DFT results

PBEsol predicts that WC₃O₈ (C2, no. 5) (under 4 GPa pressure) has a volume of 9.0 Å³ per atom.
PBEsol gives ordered In₀.₅Ga₀.₅N (P4̄m2, no. 115) (biaxially strained by +0.5% in the (001) plane) a lowest optical phonon at the zone centre (negative if imaginary) of 146.7 cm⁻¹.
LDA predicts that MgZnSe2 (R3m) has a hole mass (harmonic mean over directions) of 0.293 m_e.
r²SCAN predicts that a 2D sheet of W₃S₄Se₂ (biaxial in-plane strain ε = +2.4%) (remark: doubtful) has an electron affinity of 4.05 eV.